## Ru(dmpd)2/purge/O2/purge cycle for thermal ALD of Ru on Ru(10-11), doses: 10 Pa for 2 s then 100 Pa for 10 s, with 5 s purges, dmpd: 2,4-dimethylpentadienyl
a mean-field microkinetic model on rev-vdW-DF2 (worse than guessing on published processes) results
remark: this model missed its lab check; the model has no sink for the precursor's carbon, so any that stays limits growth; saturation is unsure, as dense layers rebuild the surface; self-limited growth
net Ru growth per cycle at 200 °C: 1.2 atoms/nm²
net Ru growth per cycle at 300 °C: 0.96 atoms/nm²
net Ru growth per cycle at 400 °C: 1.1 atoms/nm²